| Compound | System | Method | Remark | Weakening of adsorption relative to the clean surface (positive if weaker) [eV] |
|---|---|---|---|---|
| Ru(dmbd)(CO)3 adsorbed on Ru(0001) precovered with 7.5 CO per nm² | 1.59 nm² cell, dmbd: 2,3-dimethylbutadiene | optB88-vdW//rev-vdW-DF2 | the same calculation in rev-vdW-DF2 missed its lab check on clean surfaces; a ligand is bound by another atom than usual; an adsorbed state may be short-lived | 0.53 |